Computed values

Y4Pt4GaSn (P4/mbm, no. 127) was studied in r²SCAN, where its calculated density equals 10.20 g/cm³, its mean NN distance equals 2.846 Å, its unit cell dimension a equals 7.681 Å and its unit cell dimension c equals 7.310 Å.

MnFe3Ni8 (Fmmm, no. 69) was studied in GGA-PBEsol, where its atomic volume equals 11 Å³ per atom.

Within WC, Ag2ZnSiSSe3 (Cm, no. 8) ((001) in-plane biaxial strain of -1.2%) is found to have a calculated Eg^dir of 0.946 eV.

TaV2MoO6 (R3) (+1.6% biaxial strain in the (0001) plane) was studied in MS2 (remark: doubtful: the cells may differ in a second way, such as a distortion that only some of them made, so their differences needn't come from the stated change), where its net magnetic moment μ equals 0.4 Bohr magnetons per atom.

9R-BaRuO3 (R-3m, no. 166) (under uniaxial strain of -0.75% in the [1-100] direction) was studied in r²SCAN, where its calculated band gap Eg equals 0.0 eV.

Within HSE, ordered Mg0.5Zn0.5S0.75Se0.25 (R3m, no. 160) is found to have an atomic volume of 22 Å³ per atom.

C4N5S3 (P-1, no. 2) was studied in vdW-DF3-opt1, where its calculated band gap Eg equals 0.0 eV.

Within DFT-LDA, Li3Ge (Fm-3m, no. 225) is found to have an average DOS within approximately ±0.2 eV of the Fermi level of 0.310 states/eV per atom and a mean Fermi velocity ⟨vF⟩ of 7.895 10⁵ m/s.